According to r²SCAN, Ga3AuPt4Ba2 (No. 115) has an enthalpy of formation of -0.79 eV atom⁻¹.
According to r²SCAN, Hf4ZnC2P (P-6m2) has a mean energy of the filled phosphorus 3p states measured from the Fermi level of -3.26 eV.
At the r²SCAN level, SnNi5S (No. 123) shows a d(log moment)/d(log volume) of 3.50 and a B of 181 GPa.
At the r²SCAN level, PdY4S2 (No. 63) shows a total magnetic moment per atom of 0.06 μ_B/atom.
According to r²SCAN+rVV10, Bi5Ti3Na (No. 191) has a real permittivity ε′ at 633 nm of 6.3 and an imaginary dielectric function ε_2(633 nm) of 12.
At the r²SCAN level, SnIn2Ag3 (No. 63) shows an enthalpy of formation of 0.02 eV atom⁻¹.
According to r²SCAN, europium borohydride (No. 60) has a H 1s orbital occupancy per atom of 0.9 and a hydrogen 1s band centre (filled states only, valence band top at zero) of -6.47 eV.
At the r²SCAN level, Co12HfB6 (No. 166) shows a saturation magnetization of 0.60 T and a spin polarization P at the Fermi energy of -29 %.